Simulation summary

compound  symmetry  system  theory  remark  theoretical energy gap [eV]  experimental value
SrS2O6  R3  sheet, 1 layer  PBEsol  -  5.94  -
(112̄0) TiTa₆Nb₂ surface  #164  6.9 Å slab  HSEsol  -  0.00  -
(110) MnPt₂Al surface  #123  16.1 Å slab  r²SCAN  not the ground state  0.00  -
ordered CoIn₀.₂Al₀.₈  #123  -  PBEsol+DMFT  -  0.00  -
(112̄0) MnNiF₆ surface  #148  12.4 Å slab  PBEsol  doubtful: the gap is so narrow that the bands may be crossed or inverted  0.06  -
Hf3Si  Pm-3m  (111) surface, 7.3 Å film  HSE06  -  0.00  -
(110) Co₃CuAl₂ surface  #99  5.9 Å slab  HISS  -  0.00  -
AuGa2  Fm-3m  (111) surface, 7.0 Å film  r2SCAN+rVV10  -  0.00  bulk AuGa2 (CaF2 type, Fm-3m): band gap 0 eV (a metal, no gap)